Computed values

PBE+D3(BJ) run on H4MgO4Zn (space group P2/m, monoclinic), (100) biaxial strain, ε = -1.2% (remark: doubtful) finished: maximum distance from H to its first-shell neighbors = 0.973 Å
PBE+D3(BJ) run on Hg2IP (space group P3m1, trigonal) (remark: without LO-TO splitting) finished: top zone-centre optical mode = 290 1/cm
SCAN run on HfMo3N6Ti2 (space group P3m1, trigonal) finished: volume = 10 Å³ per atom
DFT-r2SCAN run on silicon carbide (space group P63/mmc, hexagonal), uniaxially strained by -1% along [11-20] finished: D(E) averaged from about 0.2 eV below to about 0.2 eV above EF = 0.106 states/eV per atom
MACE-MPA-0 (machine-learned potential) run on Ag8AuIn2Sb (space group Amm2, orthorhombic) finished: volume = 20 Å³ per atom
DFT-PBE run on CGeSi2 (space group R3m, rhombohedral) finished: a-axis lattice constant = 3.433 Å, c = 17.99 Å, volumetric mass density = 3.822 g/cm^3, average nearest-neighbor distance = 2.043 Å
DFT-PBE run on SrFe2Ge2 (space group Pmmn) finished: a-axis lattice constant = 4.269 Å, cell length b = 4.285 Å, c = 10.06 Å
HSE06@PBE run on indium monoselenide, nanosheet finished: calculated minimum direct band gap = 2.075 eV
SevenNet-0 (machine-learned potential) run on CCo3Pb (space group Pm-3m, cubic) (remark: without LO-TO splitting) finished: top zone-centre optical mode = 303 1/cm
DFT-PBEsol run on CdO3V (space group P4mm, tetragonal), constrained to the PbVO3 lattice finished: D(E) averaged from about 0.2 eV below to about 0.2 eV above EF = 0.355 states/eV per atom, spin polarisation near the Fermi level = 76.90 %, maximum local spin moment = 0.532 μB
DFT-r2SCAN run on As2Ga2P2PbSn (space group Cm, monoclinic) finished: D(E) averaged from about 0.4 eV below to about 0.4 eV above EF = 0.303 states/eV per atom
DFT-PBEsol run on cadmium tin phosphide (space group R3m, rhombohedral) finished: a-axis lattice constant = 4.160 Å, c = 20.17 Å, volumetric mass density = 4.829 g/cm^3, average nearest-neighbor distance = 2.499 Å; vs experiment: CdSnP2 (chalcopyrite, I-42d): density = 4.86 g/cm³ (from lattice constants)